- 2H-molybdenum(IV) selenide [#194], magnesium at an interstitial site (Mg_{i}), using elemental reference phases for the atomic chemical potentials: HSE06 (remark: a lower state may be missing; not checked against measurements) energy of defect formation with the Fermi level at the gap centre 0.49 eV, preferred defect charge q with the electron chemical potential at mid-gap 2 e, defect formation energy at the valence band maximum (q = +2) -0.92 eV, defect formation energy at the valence band maximum (q = +1) 0.07 eV, defect formation energy at the valence band maximum (q = 0) 1.27 eV
- amorphous phase of In-Ga-Zn-O with 10:1:1 cation stoichiometry, In atom (bonded to 6 O; 3.65 Å from the defect) at an O vacancy holding one H (charge +1; as H on metal; the missing O was bonded to 4 In; nearest metals In at 2.0 Å, In at 2.3 Å, In at 2.6 Å, In at 2.7 Å and Ga at 3.4 Å): r²SCAN (remark: such values missed their lab check, which had only other elements; a learned potential made the glass; the sign means little, as η is near 1) QCC C_Q for In-115 -252 MHz, asymmetry ηQ of the quadrupole coupling tensor 0.99
- ZnF2 (110) surface, ligand transfer F* + TiCl4 → Cl* + TiFCl3, which hands Cl to a top Zn atom (originally bonded to 5 F), cell area 1.65 nm²: ωB97M-V//r²SCAN+rVV10 (remark: not checked against measurements) pre-reaction adsorption energy, negative for a bound state -1.55 eV, reaction energy from the separated reactants to the separated products -0.43 eV, reaction energy from the separated reactants to the adsorbed products, before desorption -0.87 eV, desorption energy of the gaseous reaction product 0.44 eV
- otherwise H-terminated Si(001)-(2×1) with rebonded SB steps, reaction Si2H6(g) → Si2H5* + H* (dissociative adsorption) at two neighbouring rebonded atoms at a step's foot (bare Ge and bare Ge), surface supercell of 4.73 nm²: transition-state theory on HSE06-D3(BJ)//r²SCAN+rVV10 (remark: r2SCAN+rVV10 missed its lab check on barriers) log10 of the reaction rate per free site in s⁻¹ from the gas at 1 Torr and 600 °C 4.6, log10 of the reaction rate per free site in s⁻¹ from the gas at 1 Torr and 800 °C 4.1, log10 of the reaction rate per free site in s⁻¹ from the gas at 1 Torr and 1000 °C 3.8, log10 of the rate constant in s⁻¹ from the adsorbed state at 400 °C 11.3, log10 of the rate constant in s⁻¹ from the adsorbed state at 600 °C 11.4, log10 of the rate constant in s⁻¹ from the adsorbed state at 800 °C 11.5
- am-InGaZnO4, Ga atom (bonded to 4 O; 3.51 Å from the defect) at an O vacancy (charge +2; the missing O was bonded to 1 Ga and 2 Zn; nearest metals Zn at 2.6 Å, Zn at 2.8 Å, Zn at 2.9 Å, Ga at 2.9 Å and Ga at 3.5 Å): r²SCAN (remark: such values missed their lab check; a learned potential made the glass; the sign means little, as η is near 1) ⁷¹Ga NMR quadrupolar coupling parameter C_Q -22.3 MHz, asymmetry ηQ of the quadrupole coupling tensor 0.94
- gas-phase dissociation Zr(vinyl)4⁺ (rearranged) → Zr(vinyl)3 + C2H3⁺: ωB97M-V//ωB97X-D3(BJ) (remark: not checked against measurements) energy change on dissociation at 0 K 6.47 eV
- Si–O bond scission by aqueous HF in the presence of H3O⁺ for the SiH2(OH)–OSiH3 cluster model of hydrogen silsesquioxane (HSQ), with 3 extra water molecules treated explicitly, 1 mol L⁻¹ preassembled etchant, via an associative pathway: ωB97M-V/SMD//B3LYP-D4 (remark: this method missed its lab check; in ωB97M-V/SMD it lies below a neighboring minimum, so is no barrier from that side) G_rel of the 2nd TS (H transfer, 25 °C, reference: reactants at infinite separation) 39.8 kJ mol⁻¹, free energy of the H-transfer transition state TS3 relative to the isolated reactants at 25 °C 42.7 kJ mol⁻¹, G_rel of the 4th TS (Si–O bond-breaking step, 25 °C, separated reactants as reference) 23.4 kJ mol⁻¹
- gaseous Ni(PF3)4, name: tetrakis(trifluorophosphine)nickel: ωB97M-V//ωB97X-D3(BJ) contribution of phosphorus 3p atomic orbitals to the molecular orbital holding the excess electron in the relaxed anion 62 %, contribution of fluorine 2p atomic orbitals to the molecular orbital holding the excess electron in the relaxed anion 22 %, contribution of phosphorus 3s atomic orbitals to the molecular orbital holding the excess electron in the relaxed anion 6 %, excess-electron orbital weight outside the occupied free-atom shells (relaxed anion) 6 %, RMS orbital radius of the additional electron in the relaxed negative ion 1.9 angstrom